Computed values

HSE06 + spin-orbit coupling predicts that the Ga0.75In0.25As/Ga0.375Al0.625As heterojunction, (001) orientation, at the in-plane lattice constant of Ga0.75In0.25As has a CBM of Ga0.375Al0.625As relative to Ga0.75In0.25As of 0.622 eV, a VBM of Ga0.75In0.25As relative to Ga0.375Al0.625As of 0.299 eV, a calculated bandgap of Ga0.75In0.25As of 0.883 eV and a calculated bandgap of Ga0.375Al0.625As of 1.80 eV.

r2SCAN+rVV10 gives Fm-3m ThN(100) on Fm-3m Cu(100) an ideal work of separation of 2.42 J m⁻², a smallest cross-interface atomic separation of 3.20 Å and a contact potential difference Φ(ThN) − Φ(Cu) of -2.07 eV.

r2SCAN+rVV10 predicts that Si(110) with a Li3Sb(110) overlayer has an ideal work of separation of 1.45 J m⁻², a smallest cross-interface atomic separation of 2.52 Å and an interface dipole barrier of -0.997 eV.

r2SCAN+rVV10 with HSE06 band edges gives P-3m1 MgCl2(0001) on Pnma Ca2Sn(001) a VBM of MgCl2 relative to Ca2Sn of -6.86 eV and a CBM of MgCl2 relative to Ca2Sn of -0.234 eV.

DFT (PBEsol) predicts that the (21-30) surface plane of Y3NiRh2Al3 in No. 189 (spin-unpolarized) has a surface energy per unit area of 1.59 J m⁻².

r2SCAN+rVV10 with HSE06 band edges predicts that the Sr4P2O(001)/BAsO4(100) heterojunction has a VBM of Sr4P2O relative to BAsO4 of 4.93 eV and a CBM of Sr4P2O relative to BAsO4 of 0.0947 eV.

r2SCAN+rVV10 with HSE06 band edges predicts that the SiGe(110)/LiF(100) heterojunction has a VBM of SiGe relative to LiF of 6.15 eV and a CBM of SiGe relative to LiF of -4.69 eV.

a dielectric-dependent hybrid + spin-orbit coupling gives β-In0.25Ga1.75O3/β-Al0.5In0.5GaO3 on β-In0.25Ga1.75O3(−201) (remark: this method failed a lab check: barrier for holes) a VBM of β-In0.25Ga1.75O3 relative to β-Al0.5In0.5GaO3 of -0.233 eV.